First-principles data

| formula | space group | case | method | remark | result |
|---|---|---|---|---|---|
| silicon carbide (SiC) | P-6m2 | - | PBE | - | density of states within about 0.2 eV of the Fermi level 0.294 states/eV per atom; mean Fermi velocity 10.68 10⁵ m/s; energy relative to the P63mc structure 1308 meV/atom |
| ZrCuSi2 | P4/nmm | -3% biaxial strain in the (001) plane, other dimensions held | revPBE | - | density of states within about 0.2 eV of the Fermi level 0.391 states/eV per atom |
| Ag2CuSn | P3m1 | under 7.5 GPa pressure | r2SCAN+rVV10 | - | density of states within about 0.2 eV of the Fermi level 0.316 states/eV per atom |
| HfZr2N3 | Immm | under biaxial strain of +2% in the (100) plane, other dimensions fixed | optB88-vdW | - | density of states within about 0.2 eV of the Fermi level 0.336 states/eV per atom |
| Co3In2Bi2 | C2/m | - | PBEsol | - | density of states within about 0.2 eV of the Fermi level 1.013 states/eV per atom; spin polarisation near the Fermi level -34.07 %; largest spin moment on one atom 0.555 μB |
| ordered AlP0.5Sb0.5 | P4/mmm | under 1.5 GPa pressure | PBEsol | - | density of states within about 0.2 eV of the Fermi level 0.499 states/eV per atom |
| AuPb2Si2 | Aea2 | - | PBEsol | doubtful | density of states within about 0.2 eV of the Fermi level 0.421 states/eV per atom |
| SnCdS2 | P4/mmm | - | optB86b-vdW | - | density of states within about 0.2 eV of the Fermi level 0.180 states/eV per atom; mean Fermi velocity 6.716 10⁵ m/s |
| CaCuOSe | Pmmm | - | PBEsol | doubtful | density of states within about 0.2 eV of the Fermi level 0.291 states/eV per atom |
| Ba2FeTaO6 | P4/mmm | -4.5% uniaxial strain along [110], other dimensions held | PBEsol | not the ground state | density of states within about 0.2 eV of the Fermi level 0.215 states/eV per atom; spin polarisation near the Fermi level -51.61 %; largest spin moment on one atom 3.120 μB; energy relative to the unstrained cell 28.49 meV/atom; uniaxial stress, positive in tension -16.16 GPa |
| BaYAgCuO5 | P4mm | biaxially strained by -1% in the (001) plane | SCAN | doubtful | density of states within about 0.2 eV of the Fermi level 0.341 states/eV per atom |
| Tl2AgTiF6 | Fm-3m | - | LDA | doubtful | density of states within about 0.2 eV of the Fermi level 0.687 states/eV per atom |
| Al2AgCu | P-6m2 | on the lattice of Co2AgCu | LDA | - | density of states within about 0.2 eV of the Fermi level 0.293 states/eV per atom; mean Fermi velocity 7.993 10⁵ m/s |
| TaSnTe4 | - | free-standing 2D crystal, both in-plane lattice constants changed by +3% | PBE | - | density of states within about 0.2 eV of the Fermi level 0.352 states/eV per atom; energy relative to the unstrained cell 14.62 meV/atom; mean in-plane stress, positive in tension 1.436 N/m |
| AgCd | Pm-3m | - | PBEsol | - | density of states within about 0.2 eV of the Fermi level 0.250 states/eV per atom; mean Fermi velocity 15.33 10⁵ m/s; shear modulus (Hill average) 26.07 GPa; Young's modulus (Hill average) 71.69 GPa; elastic constant C11 102.5 GPa; elastic constant C12 91.92 GPa |
| NiAs-type scandium monotelluride | - | biaxially strained by +3% in the (0001) plane | PBEsol | - | density of states within about 0.2 eV of the Fermi level 0.762 states/eV per atom; energy relative to the unstrained cell 7.676 meV/atom; mean in-plane stress, positive in tension 1.624 GPa |
| ordered AgCl0.5I0.5 | Amm2 | - | vdW-DF-cx | doubtful | density of states within about 0.2 eV of the Fermi level 0.033 states/eV per atom |
| AgNiCu2Al4 | Pmmm | +4.5% biaxial strain in the (001) plane | r²SCAN | - | density of states within about 0.2 eV of the Fermi level 0.219 states/eV per atom |
| EuGa4 | I4/mmm | biaxially strained by +4.5% in the (001) plane | LAK | doubtful | density of states within about 0.2 eV of the Fermi level 0.366 states/eV per atom; spin polarisation near the Fermi level 22.25 % |
| HfTi2N3 | P-3m1 | -1.5% uniaxial strain along [0001], other dimensions held | PBEsol | - | density of states within about 0.2 eV of the Fermi level 0.340 states/eV per atom; energy relative to the unstrained cell 3.632 meV/atom; uniaxial stress, positive in tension -7.604 GPa |
| phi-AgIn2 | I4/mcm | - | LAK | doubtful: the k-mesh, or the interpolation on it, may be too coarse | density of states within about 0.2 eV of the Fermi level 0.374 states/eV per atom |
| InGaBAs3 | P3m1 | in the unit cell of InGaBP3 | SCAN | - | density of states within about 0.2 eV of the Fermi level 0.037 states/eV per atom |
| InVP2Br2 | P-6m2 | biaxially strained by -0.5% in the (0001) plane | PBE+D3(BJ) | - | density of states within about 0.2 eV of the Fermi level 0.575 states/eV per atom; energy relative to the unstrained cell 0.505 meV/atom; mean in-plane stress, positive in tension -0.637 GPa |
| HfWSiC | Pmmm | - | PBE | - | density of states within about 0.2 eV of the Fermi level 0.558 states/eV per atom; shear modulus (Hill average) 64.22 GPa; Young's modulus (Hill average) 171.6 GPa; Poisson's ratio (Hill average) 0.336; longitudinal speed of sound in a polycrystal 4.757 km/s; transverse speed of sound in a polycrystal 2.362 km/s |